compound & symmetry & system & functional & ΔE$_{sub}$ [eV] \\
\hline
lanthanum hafnium oxide La$_{2}$HfO$_{5}$ & Cmcm & substitutional Zr on the La site, 1 in 8 & r²SCAN & 1.63 \\